Simulation summary

monoclinic Y2O3 (C2/m) (at 600 K) was studied in DFT-r2SCAN, where its median free path of the heat carriers equals 11 nm, its v_median of heat-carrying phonons equals 3.5 km s⁻¹ and its median relaxation time of heat-carrying phonons equals 2.9 ps.
BaFe2OS2 (Pmmn) (at 300 K) was studied in DFT-r2SCAN, where its median free path of the heat carriers equals 47 nm, its v_median of heat-carrying phonons equals 2.3 km s⁻¹ and its median relaxation time of heat-carrying phonons equals 16 ps.
SrZnB2O5 (C2) (at 600 K) was studied in DFT-r2SCAN, where its median free path of the heat carriers equals 8.3 nm, its v_median of heat-carrying phonons equals 3.0 km s⁻¹ and its median relaxation time of heat-carrying phonons equals 2.5 ps.
Cu6TaNbTe8 (P-4m2) (at 600 K) was studied in r2SCAN+rVV10, where its median free path of the heat carriers equals 47 nm, its v_median of heat-carrying phonons equals 1.7 km s⁻¹ and its median relaxation time of heat-carrying phonons equals 24 ps.
BiAu3O6 (C2/m) (at 600 K) was studied in DFT-r2SCAN, where its median free path of the heat carriers equals 5.5 nm, its v_median of heat-carrying phonons equals 2.2 km s⁻¹ and its median relaxation time of heat-carrying phonons equals 2.7 ps.
scandium(III) sulfide (Pnma) (at 600 K) was studied in DFT-r2SCAN, where its median free path of the heat carriers equals 3.4 nm, its v_median of heat-carrying phonons equals 2.9 km s⁻¹ and its median relaxation time of heat-carrying phonons equals 1.2 ps.
CaMg2AsP (P3m1) (at 300 K) was studied in DFT-r2SCAN, where its median free path of the heat carriers equals 27 nm, its v_median of heat-carrying phonons equals 3.1 km s⁻¹ and its median relaxation time of heat-carrying phonons equals 8.3 ps.
Mg6NiO8 (Fm-3m) (at 300 K) was studied in r2SCAN+U, where its median free path of the heat carriers equals 49 nm, its v_median of heat-carrying phonons equals 5.2 km s⁻¹ and its median relaxation time of heat-carrying phonons equals 9.6 ps.